DFT results

Formula & Case & Functional & Remark & Result \\
\hline
O-vacancy defect in a-In-Mg-Zn-O of metal composition In:Mg:Zn = 3:1:2 (atomic) & site average & DD-PBE0 & a learned potential made the glass; leaves out levels buried in the valence band, so may be too shallow; some of its traps are shallow in r2SCAN, and may ionise in a larger cell & ε$_{def}$ − E$_{CBM}$ (occupied Kohn-Sham level), q = 0 -1.79 eV \\
interstitial H in amorphous In-Ga-Sn oxide (In:Ga:Sn = 1:1:1) & mean over sites & DD-PBE0 & a learned potential made the glass; not checked against measurements; leaves out levels buried in the valence band, so may be too shallow; some of its traps are shallow in r2SCAN, and may ionise in a larger cell & occupied defect-level position referred to E$_{CBM}$ (Kohn-Sham), q = -1, as a hydroxyl beside two trapped electrons -1.69 eV \\
O vacancy occupied by a single H atom in amorphous In-Si-Zn-O (In:Si:Zn = 3:1:2) & site average & r2SCAN & a learned potential made the glass; not checked against measurements; leaves out levels buried in the valence band, so may be too shallow; some of its traps are shallow in r2SCAN, and may ionise in a larger cell & ε$_{def}$ − E$_{CBM}$ (occupied Kohn-Sham level), q = -1 -0.28 eV \\